- MgZnO2 (P3m1), -1.5% uniaxial strain along [11-20]: LDA+U strain energy 1.154 meV/atom, applied uniaxial stress (σ > 0 for tension) -2.052 GPa
- rubidium cobalt oxide (RbCo₃O₆) (C2/m), (010) biaxial strain, ε_∥ = +2%, ε_⊥ = 0: SevenNet-l3i5 (machine-learned potential) strain energy 3.944 meV/atom, average in-plane stress (tensile positive) 2.223 GPa
- In₃Al₂B₃P₈ (P222), +1% (010) biaxial strain: PET-OMAD-S+D3(BJ) (machine-learned potential) strain energy 1.606 meV/atom, average in-plane stress (tensile positive) 1.406 GPa
- Pb₆SSeTe₄ (Cm), -2% (100) biaxial strain: GFN1-xTB (tight binding) strain energy 16.50 meV/atom, average in-plane stress (tensile positive) -5.162 GPa
- ordered CuI₀.₇₅Cl₀.₂₅ (P4̄3m), -0.5% (001) biaxial strain: PET-OMAD-S+D3(BJ) (machine-learned potential) strain energy 0.171 meV/atom, average in-plane stress (tensile positive) -0.236 GPa
- aluminum zirconium titanium oxide (Al₄ZrTi₂O₁₂) (R3̄), +3% strain applied along the [112̄0] axis: rigid-ion Morse (force field) strain energy 8.016 meV/atom, applied uniaxial stress (σ > 0 for tension) 8.706 GPa
- ScSiSe3 (R-3), +4.5% biaxial strain in the (0001) plane: r2SCAN+D3(BJ) strain energy 35.90 meV/atom, average in-plane stress (tensile positive) 5.075 GPa
- WS3 (Pm-3m), +1% uniaxial strain along [111], other dimensions held: TM strain energy 0.985 meV/atom, applied uniaxial stress (σ > 0 for tension) 1.325 GPa